{"formula": "F-terminated Si(100)-(2×1), one F per dimer atom", "case": "etch step (*Si)2(*SiF)SiF + H(g) → (*Si)2SiHF + *SiF• (H• breaking the Si-Si dimer bond), lateral cell area of 1.18 nm²", "xc": "ωB97M-V//r2SCAN+rVV10 with a CCSD(T) cluster correction", "remark": "not checked against measurements", "reaction energy (from the separated reactants to the product) [eV]": -1.37}
{"formula": "the reaction MoOCl4* + BH2* → MoOCl3* + BH2Cl* on Mo(321)", "xc": "RPBE//rev-vdW-DF2", "remark": "this method puts whole depositions too far uphill", "reaction energy (each species adsorbed separately) [eV]": -0.26}
{"formula": "the reaction cyclo[C(C(C)(CH2))CH(O)CC(C)CHCH]* → CH2C(C)CCHCHC(C)CCHO* on Ru(0001)", "xc": "r2SCAN+rVV10//rev-vdW-DF2", "remark": "not checked against measurements", "reaction energy (each species adsorbed separately) [eV]": -0.61}
{"formula": "reaction Ir(MeCp)(cod)* → Ir(MeCp)* + cod* on Ir(111)", "case": "cod: 1,5-cyclooctadiene", "xc": "rev-vdW-DF2", "remark": "this method puts whole depositions too far uphill", "reaction energy (each species adsorbed separately) [eV]": -2.14}
{"formula": "SiClF3(ads) → SiClF2(ads) + F(ads) on Si-terminated Mo3Si(110)", "xc": "optB88-vdW//rev-vdW-DF2", "remark": "not checked against measurements", "reaction energy (each species adsorbed separately) [eV]": -0.71}
{"formula": "reaction Al(N(CH3)2)(acac)* → Al(N(CH3)2)* + acac* on Al-terminated θ-CuAl2(001)", "case": "acac: acetylacetonate", "xc": "optB88-vdW//rev-vdW-DF2", "remark": "this method puts whole depositions too far uphill; the surface itself rearranges", "reaction energy (each species adsorbed separately) [eV]": 0.36}
{"formula": "α-cristobalite SiO2(101) with 4.9 single silanols per nm²", "case": "reaction O-SiH2(NHtBu)* → O-SiH2(NH2)* + Me2C=CH2 (alkene elimination; following O-H* + SiH2(NHtBu)2 → O-SiH2(NHtBu)* + tBuNH2; the grafted Si is bonded to one O of the surface), 1.63 nm² cell", "xc": "ωB97M-V//r2SCAN+rVV10", "remark": "not checked against measurements", "reaction energy (to the separated products) [eV]": 0.90, "reaction energy (to the adsorbed products, before desorption) [eV]": 0.58, "desorption energy of the gaseous product [eV]": 0.32}
{"formula": "AlN(0001) with 0.75 ML NH2 + 0.25 ML NH3 on the surface Al atoms", "case": "reaction N-H* + Ru(cymene)(chd) → N-Ru(chd)(cymene·H)* (Ru(cymene)(chd) = (1,3-cyclohexadiene)(p-cymene)ruthenium), lateral cell area: 1.00 nm²", "xc": "rev-vdW-DF2//r2SCAN+rVV10", "remark": "not checked against measurements; the path runs on past a lower product; the polar slab has an unscreened field", "reaction energy (from the separated reactants to the adsorbed products) [eV]": 1.43}
{"formula": "Cu2O(100) slab with 5.6 bridge-bonded OH per nm² (native Cu oxide model)", "case": "reaction O-H* + HfCpCl3 → O-Hf(C5H5)Cl2* + HCl (HfCpCl3 = trichloro(cyclopentadienyl)hafnium), lateral cell area: 1.43 nm²", "xc": "rev-vdW-DF2//r2SCAN+rVV10", "remark": "not checked against measurements", "reaction energy (from the separated reactants to the adsorbed products) [eV]": -0.60, "reaction energy (from the separated reactants to the separated products) [eV]": -0.47, "desorption energy of the gaseous product [eV]": 0.13}
{"formula": "clean TiN(100)", "case": "reaction [Cl]* + Ru(EtCp)2 → EtCp* + [Cl]Ru(EtCp) (Ru(EtCp)2 = bis(ethylcyclopentadienyl)ruthenium) at a full inhibitor layer of dichlorodimethylsilane (bound by SiMe2Cl2 → SiC2H6Cl* + Cl*; 1.7 per nm²), lateral cell area: 1.78 nm²", "xc": "rev-vdW-DF2//r2SCAN+rVV10", "remark": "not checked against measurements", "reaction energy (from the separated reactants to the separated products) [eV]": 3.10}
{"formula": "elementary step *Cu(CH3C(O)CHC(CH2)O)(P(CH3)3) → *Cu(P(CH3)3) + *CH3C(O)CHC(CH2)O over Cu(111)", "xc": "r2SCAN+rVV10//rev-vdW-DF2", "remark": "this method puts whole depositions too far uphill", "reaction energy (each species adsorbed separately) [eV]": 0.40}
{"formula": "W(110) (clean surface)", "case": "reaction Hf(OtBu)4 → Hf(OtBu)3* + OtBu* (Hf(OtBu)4 = tetrakis(tert-butoxo)hafnium) at a full inhibitor layer of butanal (bound by butanal → C4H7O* + ½ H2; 4.0 per nm²), less one molecule per cell,, lateral cell area: 1.48 nm²", "xc": "optB88-vdW//r2SCAN+rVV10", "remark": "not checked against measurements", "reaction energy (from the separated reactants to the adsorbed products) [eV]": 0.00}
{"formula": "dissociation step Zn(C2H5)(a) → Zn(a) + C2H5(a) on nickel (111)", "xc": "RPBE//rev-vdW-DF2", "remark": "this method puts whole depositions too far uphill", "reaction energy (each species adsorbed separately) [eV]": 0.61}
{"formula": "reaction Co(Me-amd)2* → Co(Me-amd)* + Me-amd* on Co/Si-terminated CoSi(100)", "case": "Me-amd: N,N'-dimethylacetamidinate", "xc": "rev-vdW-DF2", "remark": "this method puts whole depositions too far uphill", "reaction energy (each species adsorbed separately) [eV]": -0.21}
{"formula": "dissociation of adsorbed N(CH3)2 into adsorbed CH3NCH2 and H on the Ni/Si-terminated NiSi(111) surface", "xc": "optB88-vdW//rev-vdW-DF2", "remark": "not checked against measurements", "reaction energy (each species adsorbed separately) [eV]": -0.54}
{"formula": "non-crystalline Al2O3 with 7.2 surface OH groups per square nanometer", "case": "reaction O-H* + SiH4 → O-SiH3* + H2, lateral cell area: 1.11 nm²", "xc": "ωB97M-V//r2SCAN+rVV10", "remark": "not checked against measurements; one patch of a glass that a learned potential made; other bonds change too; the slab has a lower form", "reaction energy (from the separated reactants to the adsorbed products) [eV]": -0.77, "reaction energy (from the separated reactants to the separated products) [eV]": -0.62, "desorption energy of the gaseous product [eV]": 0.16}
{"formula": "Mo(NH)F3* decomposition to Mo(NH)F2* + F* over Mo/N-terminated β-Mo2N(001)", "xc": "RPBE//rev-vdW-DF2", "remark": "this method puts whole depositions too far uphill", "reaction energy (each species adsorbed separately) [eV]": 0.18}
{"formula": "Al(CH3)3* → Al(CH3)2* + CH3* on Al/Sc-terminated Al3Sc(111)", "xc": "rev-vdW-DF2", "remark": "this method puts whole depositions too far uphill", "reaction energy (each species adsorbed separately) [eV]": -0.35}
{"formula": "CH2CNH(ads) → CH2CN(ads) + H(ads) on Si-terminated TaSi2(10-12)", "xc": "r2SCAN+rVV10//rev-vdW-DF2", "remark": "not checked against measurements", "reaction energy (each species adsorbed separately) [eV]": 0.22}
{"formula": "RuAl(110) with 4.0 chlorine atoms per square nanometre on the terrace", "case": "etch step *AlCl2 + *Cl → AlCl3(g) (the Al is an adatom, and takes Cl from the terrace), lateral cell area of 1.00 nm²", "xc": "r2SCAN+rVV10", "remark": "not checked against measurements; its electronic state is in doubt; r2SCAN+rVV10's magnetism here may be an artefact", "reaction energy (to the separated products) [eV]": 2.51, "reaction energy (to the adsorbed products, before desorption) [eV]": 0.14, "reaction energy (to the adsorbed product in its lowest form found) [eV]": -0.07}
{"formula": "Rh(C2H5)Cl2* + H* → RhCl2* + C2H6* on Rh(111)", "xc": "RPBE//rev-vdW-DF2", "remark": "this method puts whole depositions too far uphill", "reaction energy (each species adsorbed separately) [eV]": -0.35}
{"formula": "reaction Al(CH3CH(CH3)O)(N(CH3)2)2* → Al(CH3CH(CH3)O)(N(CH3)2)* + N(CH3)2* on Al-terminated Al3Ti(110)", "xc": "r2SCAN+rVV10//rev-vdW-DF2", "remark": "this method puts whole depositions too far uphill", "reaction energy (each species adsorbed separately) [eV]": -0.01}
{"formula": "the reaction CH2NH2* → CHNH2* + H* on Al/Ni-terminated NiAl(110)", "xc": "RPBE//rev-vdW-DF2", "remark": "not checked against measurements", "reaction energy (each species adsorbed separately) [eV]": 0.39}
{"formula": "CC(O)CHCO* dissociation into OCCHCO* and C* on Co(0001)", "xc": "optB88-vdW//rev-vdW-DF2", "remark": "not checked against measurements", "reaction energy (each species adsorbed separately) [eV]": -0.12}